{"formula": "monoclinic ZrO2", "sg": "P21/c", "case": "Fe on Zr's site, charge +2, spin 3, about C1 symmetry", "xc": "DD-PBE0 on HSE06 geometries", "total spin-up minus spin-down population of the Fe atoms [electrons]": 3.54, "total spin-up minus spin-down population of the O atoms [electrons]": 2.50, "total spin-up minus spin-down population of the Zr atoms [electrons]": -0.03}
{"formula": "sinoite (disilicon dinitride oxide)", "case": "point defect Fe(Si), spin-2 center in the -2 charge state, symmetry close to C1", "xc": "r2SCAN on HSE06 geometries", "total spin-up minus spin-down population of the Fe atoms [electrons]": 3.54, "total spin-up minus spin-down population of the N atoms [electrons]": 0.26, "total spin-up minus spin-down population of the O atoms [electrons]": 0.12, "total spin-up minus spin-down population of the Si atoms [electrons]": 0.07}
{"formula": "gallium nitride (GaN)", "case": "Fe(Ga)–V(N) center, spin-5/2 center with charge +1, near-Cs symmetry", "xc": "PBEsol on HSE06 geometries", "total spin-up minus spin-down population of the Fe atoms [electrons]": 3.74, "total spin-up minus spin-down population of the Ga atoms [electrons]": 0.33, "total spin-up minus spin-down population of the N atoms [electrons]": 0.92}
{"formula": "monoclinic gallium oxide", "case": "point defect Fe(Ga), +1 charge state, total spin 2, Ga site with 6 bonds to O averaging 2.00 Å, approximate point group C1", "xc": "HSE06", "remark": "the ground state is unsure", "total spin-up minus spin-down population of the Fe atoms [electrons]": 3.64, "total spin-up minus spin-down population of the Ga atoms [electrons]": 0.04, "total spin-up minus spin-down population of the O atoms [electrons]": 0.32}
{"formula": "silicon (Si)", "case": "Ga(Si)–Fe(i) center, spin-3/2 defect with charge 0 in a roughly C_3v configuration", "xc": "HSE06", "total spin-up minus spin-down population of the Fe atoms [electrons]": 2.80, "total spin-up minus spin-down population of the Ga atoms [electrons]": 0.03, "total spin-up minus spin-down population of the Si atoms [electrons]": 0.18}
{"formula": "monoclinic IGZO (InGaZnO4)", "sg": "P2/m, monoclinic", "case": "point defect Fe(Ga), ordered Ga/Zn rows, net charge 0, S = 5/2 spin state, roughly Cs-symmetric", "xc": "DD-PBE0 on HSE06 geometries", "total spin-up minus spin-down population of the Fe atoms [electrons]": 4.25, "total spin-up minus spin-down population of the Ga atoms [electrons]": 0.01, "total spin-up minus spin-down population of the In atoms [electrons]": 0.01, "total spin-up minus spin-down population of the O atoms [electrons]": 0.70, "total spin-up minus spin-down population of the Zn atoms [electrons]": 0.03}
{"formula": "β-silicon nitride", "case": "point defect Fe(Si), spin-5/2 center with charge -1, near-Cs symmetry", "xc": "HSE06", "total spin-up minus spin-down population of the Fe atoms [electrons]": 4.10, "total spin-up minus spin-down population of the N atoms [electrons]": 0.77, "total spin-up minus spin-down population of the Si atoms [electrons]": 0.13}
{"formula": "monoclinic hafnium oxide", "sg": "P21/c, monoclinic", "case": "point defect Fe(i), q = +2, S = 2, ~Ci", "xc": "r2SCAN on HSE06 geometries", "total spin-up minus spin-down population of the Fe atoms [electrons]": 3.54, "total spin-up minus spin-down population of the Hf atoms [electrons]": -0.04, "total spin-up minus spin-down population of the O atoms [electrons]": 0.50}